crystal, system, theory, remark, O 1s XPS binding energy shift (initial-state approximation) referenced to the mean of all O sites in the defect-free film [eV], "initial-state contribution to the O 1s binding energy shift, referenced to the same atom with no defect present [eV]"
amorphous indium zinc oxide with an atomic In:Zn ratio of 1:3, "O atom (bonded to 1 In and 2 Zn; 3.56 Å from the defect) at interstitial H (charge -1; as H on metal; nearest metals Zn at 1.7 Å, Zn at 1.7 Å, Zn at 2.9 Å, In at 2.9 Å and Zn at 3.1 Å)", r2SCAN, "not checked against measurements; a learned potential made the glass; usually not the lowest form at this charge; without the cell's charged background, about 0.2 eV higher per unit of positive charge; with the core hole its sign may differ", -0.55, -0.05
amorphous InGaZnO4 (cooled at 270 K/ps), "O atom (bonded to 4 In; to 3 In without the defect; 2.60 Å from the defect) at interstitial H (charge -1; as H on metal; nearest metals In at 1.8 Å, In at 1.9 Å, In at 2.6 Å, Zn at 3.2 Å and In at 3.6 Å)", r2SCAN, "not checked against measurements; a learned potential made the glass; usually not the lowest form at this charge; without the cell's charged background, about 0.2 eV higher per unit of positive charge; with the core hole its sign may differ", 0.06, 0.09
"In-Ga-Zn oxide (amorphous, 1:1:4 metal atomic ratio)", "O atom (neighbours Ga at 1.81 Å (which has 4 O), Zn at 1.94 Å (4 O), Ga at 1.98 Å (4 O); 2.94 Å from the defect) at an O vacancy (charge 0; the missing O was bonded to 1 In, 1 Ga and 2 Zn; nearest metals Ga at 1.6 Å, Zn at 1.7 Å, In at 2.4 Å, Zn at 2.6 Å and Zn at 3.3 Å)", r2SCAN, not checked against measurements; a learned potential made the glass; with the core hole its sign may differ, -0.35, -0.35
amorphous indium zinc oxide with an atomic In:Zn ratio of 1:1, "O atom (bonded to 1 In and 2 Zn; 1.72 Å from the defect) at interstitial H (charge +1; as a hydroxyl; nearest metals In at 2.5 Å, In at 2.7 Å, In at 2.7 Å, Zn at 2.8 Å and Zn at 2.9 Å)", r2SCAN, "not checked against measurements; a learned potential made the glass; includes a lasting rearrangement of the glass; without the cell's charged background, about 0.2 eV higher per unit of positive charge; with the core hole its sign may differ", -0.39, -0.04